Simulation summary

When H_i defect in amorphous In-Ga-Zn oxide, cation ratio In:Ga:Zn = 5:1:6 (mean over sites) is calculated with HSE06 (relaxed in HSE06) (remark: a learned potential made the glass; probably too shallow; leaves out levels buried in the valence band, so may be too shallow), the filled Kohn-Sham level of H relative to the conduction band minimum (charge -1) is -1.76 eV.
When amorphous indium zinc oxide (In:Zn = 1:1 in atomic ratio) with interstitial hydrogen (mean over 6 sites with 1 In + 1 Zn around the site) is calculated with HSE06 (remark: a learned potential made the glass; probably too shallow; leaves out levels buried in the valence band; some of its traps are shallow in r2SCAN, and may ionise in a larger cell), the filled Kohn-Sham level of H relative to the conduction band minimum (charge -1) is -1.57 eV.
When H_i in a-InGaZnO4 (mean over 5 sites with 1 In + 1 Ga around the site) is calculated with HSE06 (remark: a learned potential made the glass; probably too shallow; leaves out levels buried in the valence band), the filled Kohn-Sham level of H relative to the conduction band minimum (charge -1) is -2.19 eV.